First-principles data

At the ωB97X-D3(BJ) level, the gas-phase reaction RhF$_{6}$ + HCl → RhClF$_{5}$ + HF shows a Rh-Cl distance (new bond in the first product) of 2.37 Å, a Rh-Cl Mayer bond order (new bond in the first product) of 0.64, a Hirshfeld charge on the Rh in the first product of 0.86 e, a H-F distance (new bond in the second product) of 0.93 Å and a H-F Mayer bond order (new bond in the second product) of 0.97.